Calculated properties

r2SCAN+rVV10 run on CsHgSbTe3 (space group Cmc21) finished: NN Hg–Te separation = 2.79 Å, NN Sb–Te separation = 2.91 Å, NN Cs–Te separation = 3.85 Å
r2SCAN meta-GGA run on MgNb2Co3Bi3 (space group Cc) finished: Nb 4d orbital occupancy per atom = 4.3, centroid of the occupied Nb 4d PDOS (E_VBM = 0) = -2.13 eV, Co 3d orbital occupancy per atom = 8.1, centroid of the occupied Co 3d PDOS (E_VBM = 0) = -1.42 eV, Bi 6s orbital occupancy per atom = 1.6, centroid of the occupied Bi 6s PDOS (E_VBM = 0) = -11.54 eV
r2SCAN meta-GGA run on Sc4CO3 (space group Pm-3m) finished: position of the reflectivity dip = 530 nm, reflectance at the dip = 15 %
r2SCAN meta-GGA run on CaCu2In (space group Pmma) finished: Ca 3d projected DOS at the Fermi level (states/eV per Ca atom) = 0.39, Cu 3d projected DOS at the Fermi level (states/eV per Cu atom) = 0.097, In 5s projected DOS at the Fermi level (states/eV per In atom) = 0.061, In 5p projected DOS at the Fermi level (states/eV per In atom) = 0.47
HSE06 hybrid DFT run on Ag4SF (space group P-1) finished: calculated energy gap = 0.46 eV
r2SCAN+rVV10 run on CaPb3Br8 (space group R-3m) finished: electron band mass = 0.49 m_e
r2SCAN meta-GGA run on Na2AgPbF6 (space group R3) finished: electronic density of states N(EF) with SO coupling = 0.28 per eV per atom
GW (G₀W₀@r2SCAN) run on Ga(NH3)F3 (space group Aem2) finished: calculated energy gap = 9.92 eV
r2SCAN meta-GGA run on K2Na3InO4 (space group Pnnm) finished: electron DOS effective mass = 0.39 m_e, conduction band effective density of states Nc at 300 K = 6.2e+18 cm^-3, energy separation between the two lowest conduction bands = 1.69 eV, hole effective mass mh* = 6.8 m_e, mdh* = 11 m_e, NV (300 K) = 9.5e+20 cm^-3
r2SCAN meta-GGA run on PdAu6In2 (space group C2/m) finished: average net Bader charge per Pd atom = -0.21 e, average net Bader charge per Au atom = -0.26 e, average net Bader charge per In atom = 0.89 e
r2SCAN+U run on V2P2O7 (space group C2/m) finished: average net Bader charge per V atom = 1.60 e, average net Bader charge per P atom = 3.91 e, average net Bader charge per O atom = -1.57 e
r2SCAN shifted to the HSE06 gap run on Cs2Cu3TiF12 (space group P2_1/c) finished: n(0) = 1.52, electronic contribution to the dielectric constant = 2.30, real part of the complex refractive index at 589 nm = 1.53, long-wavelength birefringence = 0.052, Δn at 589 nm = 0.057, Abbe no. = 56
r2SCAN meta-GGA run on Hf3ZrPt2 (space group P4mm) finished: NN Hf–Pt separation = 2.85 Å, NN Zr–Pt separation = 2.91 Å
r2SCAN shifted to the HSE06 gap run on Li4OsO5 (space group I4/m) finished: refractive index for 589 nm light polarised normal to the c axis = 2.10, refractive index along the c axis at 589 nm = 3.61
r2SCAN meta-GGA run on SrCu2S2 (space group I4_1/amd) finished: Cu 3d orbital occupancy per atom = 9.7, centroid of the occupied Cu 3d PDOS (E_VBM = 0) = -1.44 eV, S 3p orbital occupancy per atom = 5.2, centroid of the occupied S 3p PDOS (E_VBM = 0) = -3.02 eV
r2SCAN meta-GGA run on LiTlNbF6 (space group P-31c) finished: electron DOS effective mass = 17 m_e, conduction band effective density of states Nc at 300 K = 1.8e+21 cm^-3, energy distance to the next-lowest conduction band with the same spin orientation = 0.00 eV, exchange splitting between the conduction band minima of the two spin channels = 0.45 eV, mdh* = 26 m_e, NV (300 K) = 3.4e+21 cm^-3
r2SCAN meta-GGA run on InRhF6 (space group R-3) finished: formation energy relative to the convex hull = 19 meV/atom, cohesive energy Ec = 3.93 eV per atom, mass density = 5.27 g/cm³
r2SCAN meta-GGA run on RbEr2Cu3Se5 (space group Cmcm) finished: electron DOS effective mass = 0.69 m_e, conduction band effective density of states Nc at 300 K = 1.5e+19 cm^-3, energy separation between the two lowest conduction bands = 0.00 eV, hole effective mass mh* = 0.70 m_e, mdh* = 0.92 m_e, NV (300 K) = 2.2e+19 cm^-3
r2SCAN meta-GGA run on Cu2PuO2(PO4)2 (space group C2/m) finished: ratio of bulk modulus to shear modulus = 2.30, longitudinal sound velocity = 4.97 km/s, transverse sound velocity = 2.61 km/s, mean sound velocity vm = 2.92 km/s, θD = 369 K, theoretical minimum κL = 1.0 W m⁻¹ K⁻¹
r2SCAN meta-GGA run on ordered BaIn0.5Ga0.5 (space group P4/mmm) finished: Ga 4s orbital occupancy per atom = 1.7, occupied Ga 4s band center relative to the Fermi level = -5.57 eV, Ga 4p orbital occupancy per atom = 2.6, occupied Ga 4p band center relative to the Fermi level = -1.10 eV
r2SCAN meta-GGA run on GdCoB4 (space group Pbam) finished: C11 = 503 GPa, C12 = 74.6 GPa, C13 = 74.8 GPa, C22 = 498 GPa, C23 = 83.6 GPa, C33 = 338 GPa
r2SCAN+U run on CoTi2O2(PO4)2 (space group P2_1/c) finished: hole effective mass along [010] = 7.3 m_e, c-axis hole effective mass = 14 m_e
r2SCAN meta-GGA run on Sr2La2MgTi3O12 (space group P1) finished: La 5d orbital occupancy per atom = 1.1, centroid of the occupied La 5d PDOS (E_VBM = 0) = -2.59 eV, La 4f orbital occupancy per atom = 0.2, centroid of the occupied La 4f PDOS (E_VBM = 0) = -1.60 eV, Ti 3d orbital occupancy per atom = 2.0, centroid of the occupied Ti 3d PDOS (E_VBM = 0) = -3.14 eV
r2SCAN meta-GGA run on ordered V3Ga0.5Al0.5 (space group Amm2) finished: C44 = 88.4 GPa, C55 = 61.8 GPa, C66 = 98.3 GPa
r2SCAN meta-GGA run on Pt9AuGa2 (space group P4/mmm) finished: volume-specific absorption cross-section σ_abs/V of a small sphere in H₂O (400–700 nm) = 14 μm²/μm³, volume-specific absorption cross-section σ_abs/V of a small sphere in H₂O (700–1350 nm) = 4.3 μm²/μm³
r2SCAN shifted to the HSE06 gap run on LiHfPdIn (space group F-43m) finished: α_dir(589 nm) = 62 per μm, maximum theoretical PV efficiency for a 0.5-micrometer-thick absorber (direct absorption only) = 11.3 %
HSE06 hybrid DFT run on Sr2LuPaO6 (space group P2_1/c) finished: calculated min. direct gap = 5.45 eV, calculated E_gap with SO coupling = 5.12 eV, calculated minimum direct band gap with spin-orbit coupling = 5.20 eV
r2SCAN + spin-orbit coupling run on NiPt6Cu (space group C2/m) finished: MCA constant = 0.89 MJ/m³, MAE = 0.64 meV per magnetic atom, μ₀H_K = 8.5 T, κ (magnetic hardness) = 4.02, theoretical (BH)_max = 14 kJ/m³, spin part of the magnetisation = 0.26 T
r2SCAN meta-GGA run on Ni6ZnB2 (space group Immm) finished: ε′(633 nm) = -6.4, optical dielectric constant (imaginary part, 633 nm) = 21
r2SCAN+U run on Rb2Mn(HPO4)(H2PO4)F2 (space group P21) finished: formation energy relative to the convex hull = 0.0 meV/atom, mass density = 3.34 g/cm³
HSE06 hybrid DFT run on MnSb2F12 (space group P-1) finished: largest sphere-integrated Mn moment magnitude = 4.29 μB
r2SCAN+U run on ordered Mg0.5Zn0.5V2O5 (space group Amm2) finished: calculated min. direct gap = 1.99 eV